Computed values

compound  method  highest LO frequency of the IR-active modes [cm^-1]
cubic perovskite BaZrS3  r2SCAN and r2SCAN+rVV10  435